Calculations on a 2D sheet of Se1 Sn1 Te1 (two layers, turned 180°, Te over Te) with LDA yield a DOS within ~0.2 eV of EF of 0.333 states/eV per atom.

Calculations on Al2 Co2 Ti1 W1 [P4̄m2, No. 115] (2 + 2 superlattice) with GGA-PBEsol yield a DOS within ~0.4 eV of EF of 0.980 states/eV per atom, a spin polarisation of the electronic states near the Fermi level of -1.36 % and a maximum site-projected spin moment of 0.117 μB.

Calculations on a sheet of VS2 (two layers, turned 180°, S over a hollow) with PBE+D3(BJ) yield a workfunction of 5.97 eV.

Calculations on H6 In1 Mg2 Tl1 [P4/mmm, No. 123] (2 + 2 superlattice) with GGA-PBE yield an enthalpy of formation of 0.10 eV atom⁻¹.

Calculations on Nb1 Sc2 Si4 V1 [Pm, No. 6] (1 + 1 superlattice) with GGA-PBEsol (remark: doubtful: it includes the strain energy of another functional's geometry) yield an enthalpy of formation of -0.72 eV atom⁻¹.

With rSCAN, we obtain for Co1 Ge1 Ni1 Si1 [Pmm2, No. 25] (remark: doubtful: it includes the strain energy of another functional's geometry) an enthalpy of formation of -0.16 eV atom⁻¹.

Calculations on Ni7 Si2 Sn2 [P3m1, No. 156] (2 + 2 superlattice) with GGA-PBE yield a cell volume per atom of 13.4 A^3/atom.

With HSE, we obtain for a sheet of LaLuGeI2 (two layers, parallel, I over I) (remark: doubtful: the run may have ended in a false, metastable or unconverged electronic or spin state) a VBM depth below vacuum of 4.24 eV.

Calculations on a 2D sheet of Ga1 S1 Sb1 Se2 (two layers, turned 180°, Se over Sb) with HSEsol (remark: doubtful) yield a VBM depth below vacuum of 5.49 eV.

Calculations on Ag3 Au3 Li2 [P6̄m2, No. 187] (1 + 1 superlattice) with GGA-PBEsol yield an enthalpy of formation of -0.26 eV atom⁻¹.

With LDA, we obtain for a sheet of GeSSe (two layers, turned 180°, S over Se) (remark: doubtful) a workfunction of 5.68 eV.

Calculations on ordered In₀.₅Al₀.₅P [Pmc2₁, No. 26] with PBE+D3 yield an effective mass of electrons of 0.28 m_e.